Simulation summary

Task: estimate the r2SCAN result for an O atom (bonded to 4 In; 2.95 Å from the defect) at an O vacancy (charge 0; the missing O was bonded to 3 In; nearest metals In at 1.4 Å, In at 2.1 Å, In at 2.4 Å, In at 3.3 Å and In at 3.3 Å) in amorphous In-Zn oxide (In:Zn = 2:1) (remark: not checked against measurements; a learned potential made the glass; with the core hole its sign may differ).
Answer: O 1s binding energy shift in the initial-state approximation, relative to the O mean in the pristine film 0.34 eV and O 1s binding energy shift in the initial-state approximation, relative to the same atom without the defect 0.12 eV

Task: estimate the r2SCAN result for an H on metal at an O vacancy holding two H (charge 0) in amorphous oxide with a metal composition of In:Ga:Zn = 1:4:1 (remark: such values missed their lab check, which had only other elements; a learned potential made the glass).
Answer: mean abs(C_Q) for ²H over 4 sites 0.080 MHz, lowest absolute value of C_Q(²H) across 4 sites 0.069 MHz, max abs(C_Q) for ²H over 4 sites 0.097 MHz and 1σ scatter of absolute ²H C_Q values over 4 sites 0.013 MHz